DFT results

2H-AlN, nearest-neighbor Ca_Al–Y_Al pair, charge +1, spin 1, about Cs symmetry, nucleus: Al with 4 N at 1.85 to 1.90 Å, 1.9 Å from the atom with the most spin, mean of 2 alike by DFT-HSE06 -> ²⁷Al nuclear quadrupole coupling constant (NQCC) 6.62 MHz, asymmetry parameter η 0.65, atomic spin population (Voronoi partitioning) -0.005 electrons, integrated s spin density inside the atomic PAW sphere -0.003 electrons, integrated p spin density inside the atomic PAW sphere -0.006 electrons, Nd↑ − Nd↓ in the atom's PAW sphere 0.003 electrons
sapphire (Al2O3), nearest-neighbor F_O–Zn_Al pair, charge +1, spin 1/2, about C1 symmetry, nucleus: Al with 6 O at 1.85 to 1.95 Å, 1.95 Å from the atom with the most spin by DFT-HSE06 -> ²⁷Al nuclear quadrupole coupling constant (NQCC) 4.73 MHz, asymmetry parameter η 0.67, atomic spin population (Voronoi partitioning) -0.005 electrons, integrated s spin density inside the atomic PAW sphere -0.002 electrons, integrated p spin density inside the atomic PAW sphere -0.003 electrons, Nd↑ − Nd↓ in the atom's PAW sphere -0.001 electrons